Computed values

Crystal & Symmetry & Case & Theory & Remark & Defect formation energy [eV] \\
\hline
ZnMnAsO & P4/nmm, tetragonal & neutral interstitial O (O$_\text{i}$), supercell size: 32 atoms, reference: pure elements & r2SCAN+rVV10 & doubtful: it includes the strain energy of another functional's geometry & -0.30 \\
Mg$_3$Cd$_3$S$_4$Te$_2$ & Pm, monoclinic & neutral Cd antisite on the Mg site (CdMg) (site 1 of 3), supercell size: 48 atoms, reference: pure elements & SevenNet-0 (machine-learned potential) & - & 1.26 \\
LaAuOS & Cmme, orthorhombic & neutral vacant Au site (VAu), supercell size: 32 atoms, reference: pure elements & DFT (PBEsol) & - & 0.68 \\
Mn$_5$Al & Cmmm, orthorhombic & neutral vacant Mn site (VMn) (site 2 of 3), 36-site supercell, μ_Mn at the Mn-rich limit & DFT (PBEsol) & doubtful & 1.70 \\
ordered WSe$_{0.5}$Te$_{1.5}$ & P$\bar{6}$m2, hexagonal & neutral Se antisite on the Te site (SeTe) (site 2 of 3), supercell size: 48 atoms, reference: pure elements & DFT (LDA) & doubtful: it includes the strain energy of another functional's geometry & -0.65 \\
CuCdAlS$_3$ & Cm, monoclinic & neutral vacant S site (VS) (next to 1 Al, 2 Cd and 1 Cu), supercell size: 36 atoms, reference: pure elements & MACE-MPA-0 (machine-learned potential) & - & 2.41 \\
BaIrAlO6 & P312 & neutral Ba interstitial, 54-atom cell, from the pure elements & DFT (LDA) & doubtful: it includes the strain energy of another functional's geometry & -5.31 \\
W$_2$Ru$_5$Co & Amm2, orthorhombic & neutral O interstitial (O$_\text{i}$), supercell size: 32 atoms, reference: pure elements & DFT (r2SCAN) & - & 0.04 \\
Li$_2$Cu$_2$TeO$_6$ & C2/m, monoclinic & neutral Xe interstitial (Xe$_\text{i}$), supercell size: 33 atoms, reference: pure elements & MACE-MPA-0 (machine-learned potential) & - & 4.47 \\
In$_2$GaPAs$_2$ & P3m1, trigonal & neutral vacant Ga site (VGa) (next to 3 As and 1 P), supercell size: 48 atoms, reference: pure elements & DFT (LDA) & doubtful: it includes the strain energy of another functional's geometry & 3.59 \\
Ti$_2$TaRh$_3$ & P4/mmm, tetragonal & neutral Ta antisite on the Rh site (TaRh) (next to 4 Rh, 4 Ta and 4 Ti), supercell size: 24 atoms, reference: pure elements & DFT (r2SCAN) & - & 1.92 \\
LaAsS & Pnma, orthorhombic & neutral vacant La site (VLa), supercell size: 48 atoms, reference: pure elements & r2SCAN+rVV10 & - & 8.35 \\
HfZrCS & P$\bar{3}$m1, trigonal & neutral vacant Hf site (VHf), supercell size: 32 atoms, reference: pure elements & optB88-vdW & doubtful: it includes the strain energy of another functional's geometry & 4.25 \\
Ga4Al3As7 & Imm2 & neutral Al interstitial, 28-atom cell, from the pure elements & DFT (PBEsol) & - & 2.92 \\
Zr$_8$Ga$_4$CN$_3$ & P$\bar{3}$m1, trigonal & neutral vacant Ga site (VGa) (site 2 of 2), supercell size: 48 atoms, reference: pure elements & hybrid DFT (HSE06) & doubtful: it includes the strain energy of another functional's geometry & 3.02 \\
Ru2Pt2NiAl5 & P4/mmm & neutral Ru vacancy, 40-atom cell, from the pure elements & MACE-MPA-0 (machine-learned potential) & - & 1.45 \\
AgCuAl3 & I4mm & neutral Cu vacancy, 45-atom cell, from the pure elements & DFT (PBEsol) & - & 0.74 \\
Ta$_2$MoSe$_4$Te$_2$ & P3m1, trigonal & neutral Ta antisite on the Mo site (TaMo), supercell size: 36 atoms, reference: pure elements & MACE-MPA-0 (machine-learned potential) & doubtful: it includes the strain energy of another functional's geometry & 0.42 \\
ordered In$_{0.25}$Ga$_{0.5}$Al$_{0.25}$Sb & I$\bar{4}$, tetragonal & neutral Sb antisite on the Al site (SbAl), supercell size: 32 atoms, reference: pure elements & PET-MAD-S 1.6 (machine-learned potential) & - & 1.60 \\
ScZrIrAg & F$\bar{4}$3m, cubic & neutral Sc antisite on the Ag site (ScAg), supercell size: 32 atoms, reference: pure elements & MACE-MPA-0 (machine-learned potential) & - & 0.49 \\
FrNa$_2$P & Pmmn, orthorhombic & neutral interstitial Na (Na$_\text{i}$), supercell size: 32 atoms, reference: pure elements & PET-MAD-S 1.6 (machine-learned potential) & - & 1.19 \\
ordered Nb$_2$In$_{0.5}$Ga$_{0.5}$C & P$\bar{6}$m2, hexagonal & neutral vacant In site (VIn), supercell size: 32 atoms, reference: pure elements & r2SCAN+SOC & - & 2.27 \\
MoCuAl$_4$ & I4/mmm, tetragonal & neutral vacant Cu site (VCu), supercell size: 24 atoms, reference: pure elements & DFT (PBEsol) & - & 1.24 \\
Ba$_2$SnBi$_2$ & P4/mbm, tetragonal & neutral vacant Ba site (VBa), supercell size: 30 atoms, reference: pure elements & DFT (r2SCAN) & doubtful & 2.72 \\